{"compound": "Hf₃Pt₂", "space_group": "C2/m, monoclinic", "method": "MACE-MPA-0 (machine-learned potential)", "volume [Å³ per atom]": 21.0}
{"compound": "Ag₃CuCl₄", "space_group": "I4̄2m, tetragonal", "system": "biaxially strained by +3.6% in the (100) plane, cell otherwise fixed", "method": "DFT-HSE06", "remark": "without LO-TO splitting", "top optical phonon [cm⁻¹]": 189}
{"compound": "Ba2Zn2AsSbF2", "space_group": "P4mm", "system": "-1% uniaxial strain along [100]", "method": "GAM", "calculated smallest direct gap [eV]": 0.167}
{"compound": "TaNi2Si2", "space_group": "I4/mmm", "method": "DFT-HSE06", "volume [Å³ per atom]": 12.6}